Formula & Space group & System & Theory & Result \\
\hline
MgB2O4 & Pbcn & face: (1 0 0) & r²SCAN & mean surface energy of the equilibrium shape 0.61 J/m²; flatness of the equilibrium shape 1.52; elongation of the equilibrium shape 1.289; formation energy of a 5 nm particle -2.635 eV per atom; share of the equilibrium shape on {100} 1 % \\
AlY & Cmcm, orthorhombic & - & r²SCAN & largest atomic moment 0.11 μB; magnetisation 0.07 T; size of the spin polarisation at Fermi level 29 %; lead of parallel spins over the best other order 12 meV per magnetic atom \\